Task: estimate the r2SCAN+U result for trigonal NiTh(PO4)2 in P-3m1, no. 164.
Answer: basal-plane hole effective mass 1.9 mₑ and c-axis hole effective mass 6.0 mₑ

Q: What does r2SCAN+rVV10 give for Ag3NbCl8 in C222?
A: The c-axis hole effective mass is 0.70 mₑ and the b-axis hole mass mh,b is 1.0 mₑ.

Task: estimate the DFT (r2SCAN) result for trigonal BaTaSbO6 in P-31c, no. 163.
Answer: basal-plane hole effective mass 3.2 mₑ and c-axis hole effective mass 2.2 mₑ

Task: estimate the DFT (r2SCAN) result for EuBS3O12 in C2/c.
Answer: out-of-plane hole effective mass (⊥ ab) 22 mₑ and b-axis hole mass mh,b 33 mₑ

Task: estimate the r2SCAN+U result for monoclinic FeNbO3F in P2_1/m, no. 11.
Answer: b-axis hole mass mh,b 15 mₑ

Task: estimate the r2SCAN+rVV10 result for triclinic C24H32N10O10Zn in P-1, no. 2.
Answer: hole effective mass mh* at 2° from [010] 7.9 mₑ

Q: What does DFT (r2SCAN) give for monoclinic Sr2LaRuO6 in P2_1/c, no. 14?
A: The b-axis hole mass mh,b is 2.3 mₑ, the effective mass of holes in the a direction is 3.2 mₑ and the out-of-plane hole effective mass (⊥ ab) is 32 mₑ.

Q: What does r2SCAN+rVV10 give for orthorhombic C6H4Cu2N2S2 in Ama2, no. 40?
A: The effective mass of holes in the a direction is 0.62 mₑ, the b-axis hole mass mh,b is 1.8 mₑ and the c-axis hole effective mass is 3.3 mₑ.

Task: estimate the r2SCAN+U result for Mg2Mo3O8 in P63mc.
Answer: basal-plane hole effective mass 14 mₑ and c-axis hole effective mass 38 mₑ

Task: estimate the r2SCAN+U+rVV10 result for Tl3AgMn2Cl8 in P-3m1.
Answer: basal-plane hole effective mass 2.0 mₑ and c-axis hole effective mass 47 mₑ

Q: What does r2SCAN+rVV10 give for monoclinic MgI2·2H2O in C2/m, no. 12?
A: The hole effective mass mh* at 10° from [001] is 0.65 mₑ, the valence-band hole effective mass at an angle of 10° to the reciprocal axis a* is 1.3 mₑ and the b-axis hole mass mh,b is 24 mₑ.

Task: estimate the DFT (r2SCAN) result for KHgScF6 in P-31c.
Answer: basal-plane hole effective mass 11 mₑ

Task: estimate the r2SCAN+rVV10 result for monoclinic C12H14CaN8 in P2_1/c, no. 14.
Answer: hole effective mass mh* at 3° from [001] 3.9 mₑ, b-axis hole mass mh,b 6.2 mₑ and valence-band hole effective mass at an angle of 3° to the reciprocal axis a* 34 mₑ

Q: What does DFT (r2SCAN) give for Rb2BiMoO4(PO4) in Ibca?
A: The effective mass of holes in the a direction is 0.82 mₑ and the b-axis hole mass mh,b is 12 mₑ.

Task: estimate the DFT (r2SCAN) result for trigonal ScPaTiO6 in P-31c, no. 163.
Answer: basal-plane hole effective mass 7.1 mₑ and c-axis hole effective mass 0.94 mₑ

Task: estimate the r2SCAN+U result for Li2MnSnCl6 in R3.
Answer: basal-plane hole effective mass 2.0 mₑ and c-axis hole effective mass 2.5 mₑ

Task: estimate the r2SCAN+rVV10 result for MgV2O2F8 in C2/m.
Answer: m*h (∥ [101]) 5.9 mₑ, b-axis hole mass mh,b 35 mₑ and hole effective mass along a direction 9° from [10−1] 48 mₑ

Q: What does r2SCAN+rVV10 give for Cs2NaMg2H7 in I4/mmm?
A: The basal-plane hole effective mass is 0.81 mₑ and the c-axis hole effective mass is 4.6 mₑ.

Task: estimate the r2SCAN+rVV10 result for orthorhombic RbGdHgTe3 in Cmcm, no. 63.
Answer: effective mass of holes in the a direction 0.20 mₑ, c-axis hole effective mass 1.3 mₑ and b-axis hole mass mh,b 1.9 mₑ

Task: estimate the r2SCAN+rVV10 result for monoclinic PbSnBr4 in P2/m, no. 10.
Answer: hole effective mass along a direction 11° from [101] 0.71 mₑ, b-axis hole mass mh,b 2.1 mₑ and hole effective mass along a direction 21° from [10−1] 2.8 mₑ

Task: estimate the DFT (r2SCAN) result for monoclinic LaBi3Ti3O12 in Pc, no. 7.
Answer: b-axis hole mass mh,b 2.7 mₑ and c-axis hole effective mass 6.2 mₑ

Task: estimate the r2SCAN+rVV10 result for triclinic C6H8F5NS in P-1, no. 2.
Answer: hole effective mass mh* at 6° from [001] 27 mₑ and hole effective mass at 14° from the a axis 46 mₑ

Q: What does r2SCAN+U give for rhombohedral Li2HgMnCl6 in R3, no. 146?
A: The basal-plane hole effective mass is 2.9 mₑ and the c-axis hole effective mass is 1.9 mₑ.

Task: estimate the DFT (r2SCAN) result for rhombohedral CaGa2P2 in R-3m, no. 166.
Answer: basal-plane hole effective mass 0.37 mₑ and c-axis hole effective mass 0.092 mₑ

Task: estimate the r2SCAN+U result for Cu2NiO4 in C2/c.
Answer: hole effective mass at 8° from the a axis 2.7 mₑ, b-axis hole mass mh,b 3.2 mₑ and effective hole mass along a direction tilted 8° from the normal to the a–b plane 8.1 mₑ

Task: estimate the r2SCAN+rVV10 result for tetragonal RbLiU2Se5 in I4/mcm, no. 140.
Answer: basal-plane hole effective mass 2.0 mₑ and c-axis hole effective mass 7.5 mₑ

Task: estimate the DFT (r2SCAN) result for BiPdTeO6 in P-31c.
Answer: basal-plane hole effective mass 4.3 mₑ and c-axis hole effective mass 22 mₑ

Q: What does r2SCAN+rVV10 give for Mg2SeBr2 in R-3m?
A: The basal-plane hole effective mass is 0.83 mₑ.

Task: estimate the DFT (r2SCAN) result for orthorhombic NaMg2(SeO3)2(OH) in Pnma, no. 62.
Answer: effective mass of holes in the a direction 5.3 mₑ, c-axis hole effective mass 13 mₑ and b-axis hole mass mh,b 20 mₑ

Q: What does r2SCAN+rVV10 give for orthorhombic RbHgPuS3 in Cmcm, no. 63?
A: The c-axis hole effective mass is 1.5 mₑ and the effective mass of holes in the a direction is 5.3 mₑ.

Task: estimate the DFT (r2SCAN) result for orthorhombic NaLi2AgS2 in Ibam, no. 72.
Answer: c-axis hole effective mass 0.47 mₑ, b-axis hole mass mh,b 1.1 mₑ and effective mass of holes in the a direction 1.1 mₑ

Q: What does DFT (r2SCAN) give for rhombohedral NaBa3NbO6 in R-3c, no. 167?
A: The basal-plane hole effective mass is 6.0 mₑ and the c-axis hole effective mass is 3.4 mₑ.